## defect complex of an oxygen vacancy and an added fluorine atom near the a-ZrO2/a-Al2O3 heterointerface, 0.9 Å into the amorphous Al2O3 from interface 1
HSE06 results
remark: one site in one model; shallow levels aren't counted
stable charge with the Fermi level at the VBM of amorphous ZrO2: 1 e
stable charge with the Fermi level at the CBM of amorphous ZrO2: 0.00 e

## gaseous SiEt3Cl, name: chlorotriethylsilane
binary-encounter-Bethe (BEB) theory on G0W0 levels//ωB97X-D3(BJ) results
remark: not checked against measurements
total electron-impact ionization cross section at 12 eV: 0.481 Å²
total electron-impact ionization cross section at 15 eV: 3.11 Å²
total electron-impact ionization cross section at 20 eV: 9.05 Å²
total electron-impact ionization cross section at 30 eV: 17.5 Å²
total electron-impact ionization cross section at 50 eV: 23.9 Å²
total electron-impact ionization cross section at 70 eV: 25.0 Å²

## a-InGaZnO4 surface at a coverage of 6.9 OH/nm², gain peak (mostly the symmetric C-H stretch of CH3 bonded to Sn) in the infrared difference spectrum (after less before, reacting groups only, field normal to the surface, 20 cm-1 line width) of the step O-SnMe3* + H2O → O-SnMe2(OH)* + CH4 (earlier: SnMe4 binds at O-H and loses Me as CH4), 1.2 nm² cell
r²SCAN+rVV10 results
remark: not checked against measurements; one small patch, and a learned potential made the glass; the product may have lower forms
infrared intensity gained (per cell, as that of one line of the same height): 1.7 km/mol

## bilayer of GaSe-type Ga2SeTe (Se-Ga-Ga-Te from the bottom) on SnSe2 in AbC BaaB stacking, sites lettered from the bottom, anions in capitals, strained to a common lattice
LDA results
remark: not checked against measurements; rough, as the gap is nearly or fully closed
valence band maximum relative to the vacuum above: -5.001 eV
conduction band minimum relative to the vacuum above: -5.004 eV

## bare bixbyite In2O3(111), recoil ejection of In from the surface, kick 25° from the outward normal at a random open azimuth to the In atom, which has 5 In-O bonds to the surface and lies 0.87 Å below the highest atom, 1.78 nm² cell at 0 K
r²SCAN molecular dynamics results
remark: not checked against measurements; it probably comes clear as an ion, and the cost of making it neutral is counted; a weaker kick sends it skimming sideways, and might free it in the end; from the kinematics of one elastic head-on hit from behind, so not a sputtering threshold
minimum He ion energy to give the threshold recoil: 130 eV
minimum Ne ion energy to give the threshold recoil: 33.2 eV
minimum Ar ion energy to give the threshold recoil: 22.0 eV
minimum Kr ion energy to give the threshold recoil: 17.3 eV
minimum Xe ion energy to give the threshold recoil: 16.9 eV
minimum electron energy to give the threshold recoil: 568 keV

## tetragonal (P42/nmc) ZrO2 with Tm on 6.25% of the cation sites and compensating vacancies on 1.56% of the O sites, stress-free, one quasi-random Zr30Tm2O63 cell
PBEsol results
remark: the same calculation in r2SCAN+rVV10 missed its lab check
energy relative to the polar Pca21 phase: -1.0 meV per formula unit

## SiO2 on the basal planes of 4H-SiC, Si atom (bonded to 3 O at 1.60 to 1.65 Å and 1 Cl at 2.01 Å; bonded to the added Cl; 4.6 Å into the amorphous SiO2 from the interface at the Si face (0001) of 4H-SiC) at a Si dangling bond (backed by three O) with added Cl (charge 0; 5.0 Å into the amorphous SiO2 from the interface at the Si face (0001) of 4H-SiC) in a stack
HSE06 results
remark: one small model of the interface
intrinsic-atomic-orbital (IAO) charge of Si (ground state): 1.66 e

## zinc blende ZnO with Al on 8.33% of the cation sites and compensating vacancies on 4.17% of the cation sites, stress-free, one quasi-random Zn42Al4O48 cell
LDA results
lattice constant a: 4.471 Å

## amorphous Ga2O3, Ga atom (with a share of the trapped electrons; neighbours O at 1.95, 1.97 and 2.05 Å; nearest metal Ga at 2.46 Å; 1.43 Å from the defect) at an O vacancy (charge 0; the missing O was bonded to 3 Ga; nearest metals Ga at 1.4 Å, Ga at 1.5 Å, Ga at 2.8 Å, Ga at 3.2 Å and Ga at 3.3 Å)
r2SCAN results
remark: such values missed their lab check; a learned potential made the glass
quadrupole coupling C_Q of ⁷¹Ga: 33.5 MHz
field-gradient asymmetry η: 0.72

## interstitial H near the interface of HfO2/SiO2 on Si0.75Ge0.25(001) strained to Si, 1.4 Å into the amorphous SiO2 from interface 4, the lower (001) face of Si0.75Ge0.25 against SiO2, bonded to 1 Si at charge +1, bonded to 1 Si at charge -1
HSE06 results
remark: one site in one model; its rebonding leaves an atom further out short of a bond; this method missed its lab check
vertical level above valence band of Si0.75Ge0.25 (charge 0 to +1): 0.05 eV
relaxation energy after the vertical transition (charge 0 to +1): 0.13 eV
mass-weighted displacement ΔQ between the charge states (+1/0): 3.1 amu^½ Å

## Hf(0001)/w-Ga0.67Sc0.33N(0001)/Hf(0001) junction in short circuit, 8 cation planes thick, ordered alloy with zigzag chains of the rarer cation, hcp Hf strained to fit the film, single domain
HSE06 band edges on the r²SCAN+rVV10 line-up results
remark: this method missed its lab check; an interface reacted; rough, as the potential in the film isn't linear
electron barrier (interface that the polarization points away from): 1.16 eV
electron barrier (interface that the polarization points toward): 1.61 eV
hole barrier (interface that the polarization points away from): 3.09 eV
hole barrier (interface that the polarization points toward): 2.64 eV

## cubic yttrium oxide (Ia-3), hydrogen interstitial next to substitutional hafnium on the yttrium site, charge 0, on the Y site with 6 O at 2.28 Å
r2SCAN results
Bader charge of Y (one atom 3.4 Å from the defect's centre): 2.20 e
Bader charge of O (one atom 3.6 Å from the defect's centre): -1.44 e
Bader charge of O (one atom 3.8 Å from the defect's centre): -1.45 e
Bader charge of O (one atom 4.1 Å from the defect's centre): -1.45 e
Bader charge of O (one atom 4.2 Å from the defect's centre): -1.44 e
Bader charge of Y (one atom 4.4 Å from the defect's centre): 2.20 e

## Ge(111) whose top Ge atoms each carry one H, after 1.6 O per nm² have adsorbed, 1.25 nm² cell
HSE06//r²SCAN+rVV10 results
remark: r2SCAN+rVV10 missed its lab check on level shifts
highest occupied level of the slab's upper half (relative to vacuum): -4.85 eV
lowest unoccupied level of the slab's upper half (relative to vacuum): -3.70 eV

## diamond (carbon), carbon interstitial next to a substitutional germanium atom, charge +1, C1 but nearly Cs symmetry, atom: the defect's C, with 3 C as neighbours
r2SCAN results
on-site force constant (stiffest axis, with all other atoms held): 93.6 eV/Å²
on-site force constant (middle axis, with all other atoms held): 71.5 eV/Å²
on-site force constant (softest axis, with all other atoms held): 24.4 eV/Å²

## near-interface V_Si in the ZrO2/SiO2/Si(001) gate stack, 1.7 Å into the Si from interface 1, the upper (001) face of Si against SiO2, at a site bonded to 4 Si
HSE06 results
remark: one site in one model; one charge is only metastable; a nearby site is lower; a lower state of another sort isn't counted; includes a wider rearrangement of the stack; not converged with the cell's size; this method missed its lab check
vertical level above valence band of Si (charge -2 to -1): 0.99 eV
relaxation energy after the vertical transition (charge -2 to -1): 0.19 eV
mass-weighted displacement ΔQ between the charge states (-1/-2): 2.1 amu^½ Å

## cubic gallium antimonide, hydrogen interstitial next to an antimony vacancy, charge +2, C3v symmetry, local vibrational mode: the highest of 2, mainly a stretch of Ga-H
r2SCAN results
isotope shift of the harmonic wavenumber (D in place of the defect's H): -500.8 cm-1
harmonic H/D wavenumber ratio (D in place of the defect's H): 1.404